Calculated properties

a Si vacancy near the interface of SiO2 on 4H-SiC(11-20), 6.8 Å into the 4H-SiC from interface 2, at a site bonded to 4 C / HSE (remark: one site in one model; the defect moves or rebonds away from this site) / net spin moment (charge state +1): 1 μB / shortest distance across the vacancy, C-C (charge state +1): 1.56 Å / largest Hirshfeld spin of one atom, on C (charge state +1): 0.47 μB
an O vacancy with added 2 F near the interface of amorphous Al2O3 on amorphous InGaZnO4, 1.4 Å into the amorphous Al2O3 from interface 2 / HSE (remark: one site in one model) / net spin moment (charge state 0): 0.00 μB
V_O–NH complex near the a-SiO₂/a-InGaZnO₄ interface (model 2), in the amorphous InGaZnO₄, 0.5 Å away from interface 1 / HSE (remark: one site in one model; the passivant doesn't stay bonded at the defect) / net spin moment (charge state +2): 0.00 μB